Calculated properties

PBE0-D3(BJ) run on gaseous PdCl finished: Pd-Cl bond length (central atom to ligand) = 2.232 Å, q_IAO of the central Pd = 0.51 e, net atomic charge of the central palladium atom by Bader partitioning = 0.50 e